When MnFeN2 (space group I-42d) is calculated with DFT-r2SCAN, the Fermi-level DOS projected onto Mn 3d orbitals (per eV per Mn atom) is 0.50, the Fermi-level DOS projected onto Fe 3d orbitals (per eV per Fe atom) is 0.53 and the Fermi-level DOS projected onto N 2p orbitals (per eV per N atom) is 0.13.

When CuHgUI6 (space group C2) is calculated with r2SCAN+rVV10, the Fermi-level DOS projected onto Cu 3d orbitals (per eV per Cu atom) is 0.058, the Fermi-level DOS projected onto Hg 5d orbitals (per eV per Hg atom) is 0.002, the Fermi-level DOS projected onto U 6d orbitals (per eV per U atom) is 0.026, the Fermi-level DOS projected onto U 5f orbitals (per eV per U atom) is 0.97 and the Fermi-level DOS projected onto I 5p orbitals (per eV per I atom) is 0.044.

When Y2MnRh4Ge3 (space group P-4m2) is calculated with DFT-r2SCAN, the Fermi-level DOS projected onto Y 4d orbitals (per eV per Y atom) is 0.60, the Fermi-level DOS projected onto Mn 3d orbitals (per eV per Mn atom) is 0.39, the Fermi-level DOS projected onto Rh 4d orbitals (per eV per Rh atom) is 0.37, the Fermi-level DOS projected onto Ge 4s orbitals (per eV per Ge atom) is 0.040 and the Fermi-level DOS projected onto Ge 4p orbitals (per eV per Ge atom) is 0.38.

When Y5Cu2Al (space group I4/mcm) is calculated with DFT-r2SCAN, the Fermi-level DOS projected onto Y 4d orbitals (per eV per Y atom) is 1.34, the Fermi-level DOS projected onto Cu 3d orbitals (per eV per Cu atom) is 0.10 and the Fermi-level DOS projected onto Al 3p orbitals (per eV per Al atom) is 0.70.